DFT results

1. orthorhombic Ca1 Co1 Ir1 Si2 in F222, orthorhombic, F222 configuration: PBEsol+DMFT max. long-lived d moment (PM state) 0.097 μ_B, largest instantaneous d-electron local moment 1.353 μ_B, mass enhancement factor 1.136